Relaxed structures from a DFT study of Ru(EtCp)2 adsorbed on bare Pd(111)

They can include metastable forms and reference structures, such as a clean host or a free molecule. Learned potentials proposed many of the starting structures, and made any amorphous part.

A slab (C14H18Pd64Ru), relaxed in r2SCAN+rVV10 with the first 32 atoms held:
97
Lattice="11.0037 0 0 -5.5019 9.5295 0 0 0 31" pbc="T T F"
Pd 0 1.589 5
Pd 2.751 1.589 5
Pd 5.503 1.589 5
Pd 8.254 1.589 5
Pd -1.375 3.971 5
Pd 1.375 3.971 5
Pd 4.127 3.971 5
Pd 6.878 3.971 5
Pd -2.751 6.354 5
Pd 0 6.354 5
Pd 2.751 6.354 5
Pd 5.503 6.354 5
Pd -4.127 8.736 5
Pd -1.375 8.736 5
Pd 1.375 8.736 5
Pd 4.127 8.736 5
Pd 1.375 0.794 7.246
Pd 4.127 0.794 7.246
Pd 6.878 0.794 7.246
Pd 9.629 0.794 7.246
Pd 0 3.177 7.246
Pd 2.751 3.177 7.246
Pd 5.503 3.177 7.246
Pd 8.254 3.177 7.246
Pd -1.375 5.559 7.246
Pd 1.375 5.559 7.246
Pd 4.127 5.559 7.246
Pd 6.878 5.559 7.246
Pd -2.751 7.942 7.246
Pd 0 7.942 7.246
Pd 2.751 7.942 7.246
Pd 5.503 7.942 7.246
Pd 0.005 0.001 9.479
Pd 8.261 0.003 9.47
Pd -1.37 2.385 9.482
Pd 1.377 2.381 9.48
Pd 4.126 2.381 9.479
Pd 6.882 2.379 9.479
Pd 0 4.776 9.499
Pd 2.753 4.761 9.48
Pd 5.503 4.762 9.482
Pd 8.253 4.759 9.478
Pd -1.374 7.144 9.485
Pd 1.374 7.14 9.481
Pd 4.127 7.148 9.479
Pd 6.876 7.145 9.478
Pd -2.739 9.521 9.495
Pd -0.002 9.527 9.477
Pd 0.007 1.583 11.748
Pd 2.756 1.595 11.739
Pd 5.518 1.594 11.731
Pd 8.268 1.584 11.746
Pd -1.374 3.947 11.745
Pd 1.389 3.955 11.742
Pd 4.136 3.965 11.744
Pd 6.881 3.957 11.743
Pd -2.771 6.326 11.727
Pd 2.773 6.344 11.734
Pd 5.502 6.34 11.743
Pd -4.141 8.728 11.735
Pd 1.42 8.75 11.701
Pd 4.139 8.73 11.745
Pd 0.004 6.333 11.777
Pd -1.372 8.732 11.762
H 0.87 6.912 13.842
H -0.543 9.228 13.893
C -0.205 6.989 14.025
H -4.051 8.805 14.03
H 3.061 1.186 14.087
C -0.964 8.237 14.068
H 1.77 9.235 14.506
C -1.023 5.97 14.632
H -0.751 4.93 14.737
C -2.228 7.966 14.712
H 8.266 1.112 14.869
C -3.362 8.921 14.896
C 2.545 0.852 15.001
C -2.258 6.568 15.017
H 1.669 1.491 15.121
C 7.83 0.209 15.303
H -3.095 6.051 15.465
H 3.15 9.081 15.594
H 3.224 1.016 15.842
H -3.941 8.615 15.773
Ru -0.593 7.531 16.102
H 6.156 1.263 16.163
C 6.926 0.553 16.483
H 2.2 7.221 16.839
C 0.749 8.907 17.123
H 7.516 1.073 17.249
C 1.262 7.574 17.241
C -0.531 8.921 17.77
H 4.329 0.255 17.867
C 0.305 6.775 17.938
H 0.406 5.727 18.174
C -0.808 7.609 18.265
H -1.694 7.305 18.801

A slab (C14H18Pd64Ru), relaxed in r2SCAN+rVV10 with the first 32 atoms held:
97
Lattice="11.0037 0 0 -5.5019 9.5295 0 0 0 31" pbc="T T F"
Pd 0 1.589 5
Pd 2.751 1.589 5
Pd 5.503 1.589 5
Pd 8.254 1.589 5
Pd -1.375 3.971 5
Pd 1.375 3.971 5
Pd 4.127 3.971 5
Pd 6.878 3.971 5
Pd -2.751 6.354 5
Pd 0 6.354 5
Pd 2.751 6.354 5
Pd 5.503 6.354 5
Pd -4.127 8.736 5
Pd -1.375 8.736 5
Pd 1.375 8.736 5
Pd 4.127 8.736 5
Pd 1.375 0.794 7.246
Pd 4.127 0.794 7.246
Pd 6.878 0.794 7.246
Pd 9.629 0.794 7.246
Pd 0 3.177 7.246
Pd 2.751 3.177 7.246
Pd 5.503 3.177 7.246
Pd 8.254 3.177 7.246
Pd -1.375 5.559 7.246
Pd 1.375 5.559 7.246
Pd 4.127 5.559 7.246
Pd 6.878 5.559 7.246
Pd -2.751 7.942 7.246
Pd 0 7.942 7.246
Pd 2.751 7.942 7.246
Pd 5.503 7.942 7.246
Pd 2.753 0.003 9.499
Pd 1.378 2.387 9.475
Pd 4.134 2.376 9.495
Pd 6.865 2.377 9.472
Pd 9.626 2.381 9.456
Pd -2.743 4.783 9.471
Pd 0.008 4.783 9.491
Pd 2.753 4.769 9.476
Pd 5.499 4.77 9.458
Pd -4.103 7.146 9.504
Pd 1.359 7.137 9.529
Pd 4.122 7.143 9.475
Pd -1.362 7.158 9.514
Pd 0.002 9.522 9.511
Pd 2.74 9.509 9.479
Pd 5.496 9.524 9.475
Pd 0.004 1.587 11.733
Pd 8.268 1.577 11.678
Pd -1.363 3.935 11.684
Pd 1.384 3.971 11.736
Pd 4.121 3.989 11.727
Pd 6.881 3.989 11.681
Pd 5.493 6.355 11.715
Pd 4.127 8.727 11.749
Pd -4.154 8.764 11.744
Pd 2.736 1.603 11.751
Pd 5.483 1.593 11.788
Pd -2.72 6.386 11.803
Pd 2.756 6.354 11.762
Pd 1.388 8.716 11.806
Pd -1.393 8.761 11.81
Pd 0.015 6.348 11.897
H 7.922 1.786 13.74
H -2.594 5.14 13.832
C -2.037 6.081 13.847
H 5.521 2.975 13.92
C -0.559 6.102 13.884
H 6.067 5.854 13.972
H -4.32 8.283 14.048
Ru -0.015 9.32 13.983
H -0.038 5.162 14.079
H 2.491 1.311 14.252
H 3.04 2.991 14.289
C 7.089 1.444 14.357
C 5.816 2.068 14.442
C -2.521 7.238 14.494
C -0.176 7.276 14.704
C -3.934 7.588 14.82
C 2.69 2.163 14.916
C 6.121 6.402 14.926
C -1.402 7.957 15.047
H 5.109 6.739 15.158
C 7.151 0.372 15.295
C 5.051 1.379 15.442
H 1.744 2.468 15.368
H 0.663 7.161 15.382
H 2.503 9.265 15.468
H 6.445 5.697 15.696
H -3.936 8.168 15.751
C 5.918 0.374 16.003
C 3.716 1.79 15.979
H -1.59 8.495 15.967
H 3.326 0.987 16.613
H 3.876 2.647 16.647
H 0.165 9.248 16.825

A slab (C14H18Pd64Ru), relaxed in r2SCAN+rVV10 with the first 32 atoms held:
97
Lattice="11.0037 0 0 -5.5019 9.5295 0 0 0 31" pbc="T T F"
Pd 0 1.589 5
Pd 2.751 1.589 5
Pd 5.503 1.589 5
Pd 8.254 1.589 5
Pd -1.375 3.971 5
Pd 1.375 3.971 5
Pd 4.127 3.971 5
Pd 6.878 3.971 5
Pd -2.751 6.354 5
Pd 0 6.354 5
Pd 2.751 6.354 5
Pd 5.503 6.354 5
Pd -4.127 8.736 5
Pd -1.375 8.736 5
Pd 1.375 8.736 5
Pd 4.127 8.736 5
Pd 1.375 0.794 7.246
Pd 4.127 0.794 7.246
Pd 6.878 0.794 7.246
Pd 9.629 0.794 7.246
Pd 0 3.177 7.246
Pd 2.751 3.177 7.246
Pd 5.503 3.177 7.246
Pd 8.254 3.177 7.246
Pd -1.375 5.559 7.246
Pd 1.375 5.559 7.246
Pd 4.127 5.559 7.246
Pd 6.878 5.559 7.246
Pd -2.751 7.942 7.246
Pd 0 7.942 7.246
Pd 2.751 7.942 7.246
Pd 5.503 7.942 7.246
Pd 2.749 0 9.478
Pd 5.501 0.003 9.475
Pd 8.262 0.003 9.476
Pd -1.369 2.381 9.479
Pd 1.378 2.394 9.496
Pd 4.129 2.378 9.477
Pd 6.883 2.382 9.482
Pd -2.746 4.763 9.474
Pd 0.011 4.768 9.496
Pd 2.753 4.761 9.485
Pd 5.508 4.766 9.478
Pd -4.128 7.149 9.476
Pd -1.366 7.144 9.485
Pd 1.38 7.148 9.477
Pd 4.116 7.139 9.496
Pd -5.498 9.528 9.479
Pd 0.009 1.571 11.743
Pd 2.771 1.571 11.744
Pd 5.518 1.59 11.745
Pd 8.268 1.586 11.745
Pd -1.371 3.954 11.725
Pd 4.163 3.952 11.722
Pd 6.892 3.964 11.743
Pd -2.758 6.348 11.725
Pd 5.525 6.35 11.742
Pd -4.117 8.732 11.747
Pd 4.148 8.743 11.744
Pd -1.376 8.75 11.738
Pd 1.393 8.77 11.713
Pd 1.394 3.93 11.79
Pd -0.008 6.383 11.751
Pd 2.774 6.354 11.753
C 1.917 5.915 13.935
H 2.901 6.402 13.852
H -2.357 5.55 13.975
C 0.644 6.596 14.107
H 0.501 7.669 14.067
C 1.698 4.513 14.237
H 2.467 3.753 14.282
H -1.875 7.977 14.251
C 0.33 4.363 14.646
C -0.327 5.635 14.58
H -0.141 3.431 14.924
C -1.775 5.894 14.853
H 2.46 8.693 14.951
C -2.108 7.353 15.124
H -3.173 7.475 15.324
H 8.102 0.779 15.636
H -2.093 5.259 15.686
C 2.684 9.246 15.867
Ru 1.316 5.773 16.016
H -1.543 7.737 15.978
H 3.725 9.044 16.127
H 0.708 9.128 16.725
H 3.873 6.778 16.968
C 1.734 8.861 16.997
C 2.886 6.525 17.324
C 1.761 7.411 17.372
C 2.475 5.237 17.786
H 3.1 4.36 17.856
C 0.654 6.651 17.883
H 1.974 9.454 17.889
H -0.342 7.034 18.049
C 1.092 5.315 18.134
H 0.489 4.509 18.522

A slab (C14H18Pd64Ru), relaxed in r2SCAN+rVV10 with the first 32 atoms held:
97
Lattice="11.0037 0 0 -5.5019 9.5295 0 0 0 31" pbc="T T F"
Pd 0 1.589 5
Pd 2.751 1.589 5
Pd 5.503 1.589 5
Pd 8.254 1.589 5
Pd -1.375 3.971 5
Pd 1.375 3.971 5
Pd 4.127 3.971 5
Pd 6.878 3.971 5
Pd -2.751 6.354 5
Pd 0 6.354 5
Pd 2.751 6.354 5
Pd 5.503 6.354 5
Pd -4.127 8.736 5
Pd -1.375 8.736 5
Pd 1.375 8.736 5
Pd 4.127 8.736 5
Pd 1.375 0.794 7.246
Pd 4.127 0.794 7.246
Pd 6.878 0.794 7.246
Pd 9.629 0.794 7.246
Pd 0 3.177 7.246
Pd 2.751 3.177 7.246
Pd 5.503 3.177 7.246
Pd 8.254 3.177 7.246
Pd -1.375 5.559 7.246
Pd 1.375 5.559 7.246
Pd 4.127 5.559 7.246
Pd 6.878 5.559 7.246
Pd -2.751 7.942 7.246
Pd 0 7.942 7.246
Pd 2.751 7.942 7.246
Pd 5.503 7.942 7.246
Pd 0.003 0.001 9.479
Pd 2.756 -0.001 9.48
Pd 8.255 0.001 9.482
Pd -1.371 2.379 9.481
Pd 1.38 2.378 9.477
Pd 4.13 2.382 9.482
Pd 6.881 2.382 9.483
Pd -2.75 4.764 9.479
Pd 0.003 4.764 9.474
Pd 2.757 4.767 9.48
Pd 5.505 4.763 9.483
Pd -4.124 7.146 9.479
Pd -1.374 7.147 9.48
Pd 1.381 7.147 9.483
Pd 4.131 7.146 9.481
Pd 0.002 9.528 9.483
Pd 0.008 1.59 11.743
Pd 2.771 1.586 11.744
Pd 5.521 1.585 11.744
Pd 8.262 1.583 11.746
Pd -1.373 3.966 11.729
Pd 1.396 3.964 11.721
Pd 4.147 3.964 11.744
Pd 6.889 3.965 11.746
Pd -2.741 6.343 11.742
Pd 0.013 6.349 11.734
Pd 5.517 6.346 11.742
Pd 2.767 6.355 11.745
Pd -4.114 8.722 11.729
Pd -1.357 8.724 11.743
Pd 1.39 8.735 11.743
Pd 4.137 8.731 11.736
H 0.473 0.494 13.696
H 0.15 4.352 13.685
H 3.082 1.341 14.033
H 2.887 4.053 14.145
H 2.351 6.503 14.124
H -2.398 8.352 14.17
H -0.778 9.049 14.396
H 4.065 6.222 14.503
C 0.513 0.583 14.784
C 0.172 4.293 14.775
C -1.779 8.97 14.835
C 3.044 6.079 14.869
C 3.098 0.824 15.014
C 2.742 4.597 15.094
H -1.995 4.075 15.288
H 9.37 0.362 15.372
C 1.708 0.764 15.551
C -0.97 4.153 15.619
C 1.35 4.366 15.582
C 10.4 0.497 15.667
H 3.724 1.44 15.667
H 3.457 4.174 15.807
H 2.922 6.661 15.787
H -1.692 8.439 15.786
Ru 0.364 2.445 15.936
C 1.315 0.769 16.93
C 0.918 4.283 16.947
C -0.105 0.606 17.002
C -0.506 4.152 16.97
H 1.985 0.877 17.77
H 1.567 4.315 17.811
H 10.309 0.574 17.905
H -1.121 4.064 17.853

A slab (C14H18Pd64Ru), relaxed in r2SCAN+rVV10 with the first 32 atoms held:
97
Lattice="11.0037 0 0 -5.5019 9.5295 0 0 0 31" pbc="T T F"
Pd 0 1.589 5
Pd 2.751 1.589 5
Pd 5.503 1.589 5
Pd 8.254 1.589 5
Pd -1.375 3.971 5
Pd 1.375 3.971 5
Pd 4.127 3.971 5
Pd 6.878 3.971 5
Pd -2.751 6.354 5
Pd 0 6.354 5
Pd 2.751 6.354 5
Pd 5.503 6.354 5
Pd -4.127 8.736 5
Pd -1.375 8.736 5
Pd 1.375 8.736 5
Pd 4.127 8.736 5
Pd 1.375 0.794 7.246
Pd 4.127 0.794 7.246
Pd 6.878 0.794 7.246
Pd 9.629 0.794 7.246
Pd 0 3.177 7.246
Pd 2.751 3.177 7.246
Pd 5.503 3.177 7.246
Pd 8.254 3.177 7.246
Pd -1.375 5.559 7.246
Pd 1.375 5.559 7.246
Pd 4.127 5.559 7.246
Pd 6.878 5.559 7.246
Pd -2.751 7.942 7.246
Pd 0 7.942 7.246
Pd 2.751 7.942 7.246
Pd 5.503 7.942 7.246
Pd 2.748 0.005 9.472
Pd -1.368 2.4 9.48
Pd 1.384 2.396 9.48
Pd 4.129 2.384 9.469
Pd 6.879 2.381 9.462
Pd -2.723 4.757 9.504
Pd 0.017 4.768 9.512
Pd 2.76 4.783 9.542
Pd 5.514 4.755 9.468
Pd -4.116 7.139 9.465
Pd 1.415 7.136 9.51
Pd 4.129 7.129 9.511
Pd -1.367 7.152 9.474
Pd 0.014 9.518 9.493
Pd 2.753 9.524 9.48
Pd 5.479 9.51 9.487
Pd 0.023 1.573 11.679
Pd 2.769 1.583 11.737
Pd 5.51 1.591 11.731
Pd 8.255 1.6 11.698
Pd 4.164 3.932 11.745
Pd 6.902 3.961 11.725
Pd 5.564 6.33 11.715
Pd -2.736 6.37 11.734
Pd 0.006 6.426 11.715
Pd -4.11 8.729 11.728
Pd -1.39 8.758 11.746
Pd -1.315 3.987 11.835
Pd 1.422 3.965 11.817
Pd 1.342 8.74 11.776
Pd 4.12 8.714 11.776
Pd 2.826 6.272 11.999
H 8.884 3.189 13.711
C 3.12 8.06 13.651
H 0.033 1.448 13.77
C 1.719 8.471 13.797
Ru 0.369 5.281 13.906
H 3.94 8.768 13.876
H 4.378 4.062 13.993
H 5.359 6.396 13.955
C 3.231 6.676 14.093
H 1.488 9.495 14.097
H 2.356 2.316 14.284
C -1.373 3.789 14.25
C 1.026 7.396 14.536
H -2.416 5.76 14.551
C 4.528 6.131 14.634
H 2.102 0.647 14.806
C 0.307 1.843 14.769
C -1.597 5.101 14.809
C 1.979 6.36 14.819
C -0.215 3.232 14.908
C 4.545 4.638 14.918
C 1.803 1.682 14.987
H 0.223 7.696 15.195
H 5.511 4.331 15.324
H -0.249 1.217 15.482
H 3.764 4.348 15.623
H 4.731 6.678 15.57
C -0.624 5.309 15.831
H 2.097 5.921 15.805
C 0.228 4.169 15.869
H 2.102 1.951 16.003
H 1.075 4.03 16.523
H -0.548 6.175 16.471

A slab (C14H18Pd64Ru), relaxed in r2SCAN+rVV10 with the first 32 atoms held:
97
Lattice="11.0037 0 0 -5.5019 9.5295 0 0 0 31" pbc="T T F"
Pd 0 1.589 5
Pd 2.751 1.589 5
Pd 5.503 1.589 5
Pd 8.254 1.589 5
Pd -1.375 3.971 5
Pd 1.375 3.971 5
Pd 4.127 3.971 5
Pd 6.878 3.971 5
Pd -2.751 6.354 5
Pd 0 6.354 5
Pd 2.751 6.354 5
Pd 5.503 6.354 5
Pd -4.127 8.736 5
Pd -1.375 8.736 5
Pd 1.375 8.736 5
Pd 4.127 8.736 5
Pd 1.375 0.794 7.246
Pd 4.127 0.794 7.246
Pd 6.878 0.794 7.246
Pd 9.629 0.794 7.246
Pd 0 3.177 7.246
Pd 2.751 3.177 7.246
Pd 5.503 3.177 7.246
Pd 8.254 3.177 7.246
Pd -1.375 5.559 7.246
Pd 1.375 5.559 7.246
Pd 4.127 5.559 7.246
Pd 6.878 5.559 7.246
Pd -2.751 7.942 7.246
Pd 0 7.942 7.246
Pd 2.751 7.942 7.246
Pd 5.503 7.942 7.246
Pd -0.002 0.006 9.49
Pd -1.358 2.389 9.492
Pd 1.383 2.381 9.493
Pd 4.124 2.379 9.471
Pd 6.879 2.379 9.467
Pd -2.745 4.759 9.49
Pd 0.008 4.771 9.528
Pd 2.763 4.776 9.511
Pd 5.508 4.753 9.471
Pd -1.37 7.131 9.498
Pd 1.379 7.12 9.518
Pd 4.105 7.122 9.504
Pd 6.873 7.138 9.472
Pd -2.75 9.522 9.469
Pd 0.004 9.519 9.467
Pd 2.751 9.524 9.455
Pd 2.772 1.554 11.743
Pd 5.507 1.573 11.722
Pd 8.244 1.578 11.696
Pd 4.15 3.935 11.73
Pd 6.881 3.962 11.74
Pd 5.499 6.335 11.724
Pd -4.13 8.703 11.73
Pd -1.396 8.726 11.72
Pd 1.371 8.746 11.691
Pd 4.132 8.707 11.699
Pd 0.014 1.581 11.788
Pd 1.413 3.924 11.758
Pd -1.384 3.967 11.794
Pd -2.773 6.335 11.754
Pd 2.689 6.271 11.936
Pd -0.061 6.351 11.876
C 1.765 7.122 13.745
H 2.144 8.146 13.821
H 0.208 0.355 13.944
H 8.788 1.509 13.879
Ru 0.142 3.531 13.929
H 4.848 4.342 13.881
C 0.337 6.809 13.868
H 3.239 1.957 14.056
H -0.362 7.617 14.078
C 2.529 5.987 14.172
H 4.497 6.827 14.195
H 2.699 0.281 14.271
C -0.074 1.263 14.471
C 9.635 1.852 14.47
C 0.242 5.564 14.663
C 3.078 1.162 14.8
C 1.572 5.022 14.769
C 3.911 6.094 14.764
C 4.678 4.785 14.877
H 4.052 0.903 15.221
H 5.659 4.951 15.327
C 0.745 1.992 15.399
C -1.392 2.933 15.395
H 4.144 4.046 15.477
H -0.482 5.562 15.472
H 8.759 3.555 15.618
H 1.941 4.51 15.65
H 3.784 6.515 15.774
C 2.114 1.63 15.88
C -0.102 2.989 15.996
H 2.535 2.487 16.415
H 1.999 0.839 16.633
H 0.205 3.674 16.774

A slab (C14H18Pd64Ru), relaxed in rev-vdW-DF2 with the first 32 atoms held:
97
Lattice="11.0752 0 0 -5.5376 9.5914 0 0 0 31.2015" pbc="T T F"
Pd 0 1.599 5.032
Pd 2.769 1.599 5.032
Pd 5.539 1.599 5.032
Pd 8.308 1.599 5.032
Pd -1.384 3.997 5.032
Pd 1.384 3.997 5.032
Pd 4.154 3.997 5.032
Pd 6.923 3.997 5.032
Pd -2.769 6.395 5.032
Pd 0 6.395 5.032
Pd 2.769 6.395 5.032
Pd 5.539 6.395 5.032
Pd -4.154 8.793 5.032
Pd -1.384 8.793 5.032
Pd 1.384 8.793 5.032
Pd 4.154 8.793 5.032
Pd 1.384 0.799 7.293
Pd 4.154 0.799 7.293
Pd 6.923 0.799 7.293
Pd 9.692 0.799 7.293
Pd 0 3.198 7.293
Pd 2.769 3.198 7.293
Pd 5.539 3.198 7.293
Pd 8.308 3.198 7.293
Pd -1.384 5.595 7.293
Pd 1.384 5.595 7.293
Pd 4.154 5.595 7.293
Pd 6.923 5.595 7.293
Pd -2.769 7.994 7.293
Pd 0 7.994 7.293
Pd 2.769 7.994 7.293
Pd 5.539 7.994 7.293
Pd 2.764 0.007 9.533
Pd -1.381 2.415 9.539
Pd 1.39 2.414 9.544
Pd 4.152 2.401 9.53
Pd 6.92 2.397 9.522
Pd 5.543 4.788 9.527
Pd -4.146 7.189 9.524
Pd -1.378 7.199 9.535
Pd 2.766 9.586 9.539
Pd 5.514 9.576 9.545
Pd -2.746 4.79 9.561
Pd 0.015 4.799 9.573
Pd 2.771 4.816 9.604
Pd 1.416 7.183 9.568
Pd 4.15 7.178 9.566
Pd 0.009 9.582 9.552
Pd 0.015 1.587 11.755
Pd 2.777 1.598 11.809
Pd 5.538 1.602 11.803
Pd 8.302 1.61 11.767
Pd 4.181 3.96 11.815
Pd 6.937 3.989 11.793
Pd -2.762 6.412 11.804
Pd 5.593 6.374 11.78
Pd -0.002 6.463 11.793
Pd -4.143 8.79 11.801
Pd -1.407 8.816 11.817
Pd 1.343 8.792 11.846
Pd 4.148 8.777 11.838
Pd -1.335 4.014 11.901
Pd 1.418 3.996 11.908
Pd 2.836 6.323 12.059
C 3.097 8.04 13.734
H 8.89 3.199 13.802
H 0.002 1.477 13.88
C 1.701 8.474 13.883
H 3.937 8.749 13.924
Ru 0.303 5.283 13.995
H 4.363 4.042 14.107
H 5.339 6.387 14.068
C 3.205 6.664 14.198
H 1.485 9.507 14.192
C -1.446 3.807 14.353
H 2.315 2.295 14.504
H -2.505 5.786 14.622
C 0.994 7.404 14.623
C 4.502 6.12 14.75
C 0.229 1.861 14.904
C -1.68 5.129 14.895
C 1.94 6.355 14.911
H 2.006 0.628 15.042
C -0.288 3.256 15.029
C 4.526 4.624 15.039
C 1.715 1.678 15.194
H 0.189 7.717 15.287
H 5.5 4.321 15.45
H -0.375 1.227 15.585
H 4.698 6.675 15.693
H 3.74 4.327 15.75
C -0.711 5.353 15.924
H 2.05 5.913 15.905
C 0.145 4.211 15.985
H 1.974 1.957 16.228
H -0.644 6.233 16.56
H 0.988 4.079 16.658

A slab (C14H18Pd64Ru), relaxed in vdW-DF2 with the first 32 atoms held:
97
Lattice="11.5682 0 0 -5.7841 10.0183 0 0 0 32.5903" pbc="T T F"
Pd 0 1.671 5.256
Pd 2.892 1.671 5.256
Pd 5.785 1.671 5.256
Pd 8.677 1.671 5.256
Pd -1.446 4.175 5.256
Pd 1.445 4.175 5.256
Pd 4.339 4.175 5.256
Pd 7.231 4.175 5.256
Pd -2.892 6.68 5.256
Pd 0 6.68 5.256
Pd 2.892 6.68 5.256
Pd 5.785 6.68 5.256
Pd -4.339 9.184 5.256
Pd -1.446 9.184 5.256
Pd 1.445 9.184 5.256
Pd 4.339 9.184 5.256
Pd 1.445 0.835 7.618
Pd 4.339 0.835 7.618
Pd 7.231 0.835 7.618
Pd 10.123 0.835 7.618
Pd 0 3.34 7.618
Pd 2.892 3.34 7.618
Pd 5.785 3.34 7.618
Pd 8.677 3.34 7.618
Pd -1.446 5.844 7.618
Pd 1.445 5.844 7.618
Pd 4.339 5.844 7.618
Pd 7.231 5.844 7.618
Pd -2.892 8.349 7.618
Pd 0 8.349 7.618
Pd 2.892 8.349 7.618
Pd 5.785 8.349 7.618
Pd 0.002 -0.001 9.934
Pd -1.442 2.509 9.943
Pd 7.221 2.501 9.94
Pd 5.778 5 9.95
Pd -4.332 7.513 9.948
Pd 2.87 10 9.95
Pd 2.899 0.008 9.957
Pd 1.458 2.537 9.975
Pd 4.333 2.509 9.951
Pd -2.885 5.007 9.964
Pd 0.026 5.02 9.992
Pd -1.432 7.506 9.982
Pd 1.459 7.502 10.016
Pd 4.328 7.492 9.97
Pd 0.008 9.998 9.982
Pd 2.885 5.045 10.057
Pd 4.398 9.2 12.24
Pd 0.023 1.664 12.276
Pd 2.896 1.667 12.345
Pd 5.78 1.66 12.319
Pd 8.673 1.664 12.266
Pd 4.354 4.126 12.335
Pd -1.428 4.173 12.317
Pd 7.231 4.156 12.311
Pd -2.911 6.676 12.339
Pd 5.831 6.652 12.308
Pd -4.32 9.177 12.327
Pd -1.486 9.185 12.347
Pd -0.048 6.669 12.43
Pd 1.389 9.14 12.391
Pd 1.452 4.166 12.506
Pd 2.961 6.635 12.56
H 4.063 8.626 14.507
H 9.129 3.109 14.607
Ru -0.047 5.068 14.608
C 3.106 8.115 14.571
H -0.311 1.387 14.724
C 1.826 8.803 14.685
H 1.709 9.882 14.714
H 3.854 4.002 14.793
H 5.041 6.225 15.049
C 2.966 6.774 15.017
H 2.032 2.114 15.314
C -1.785 3.675 15.255
C 0.915 7.896 15.265
H -2.851 5.645 15.436
C 1.561 6.613 15.48
C 4.133 6.006 15.622
H -0.086 8.152 15.579
C -0.077 1.752 15.735
C -2.02 5.016 15.717
C 3.968 4.484 15.771
H 1.678 0.488 15.9
C -0.582 3.169 15.862
C 1.422 1.543 16.018
H 4.848 4.054 16.256
H 10.898 1.129 16.421
H 3.09 4.229 16.37
H 1.465 6.144 16.45
C -0.974 5.34 16.635
H 4.294 6.432 16.625
C -0.084 4.206 16.716
H 1.689 1.844 17.035
H -0.876 6.267 17.179
H 0.797 4.136 17.333
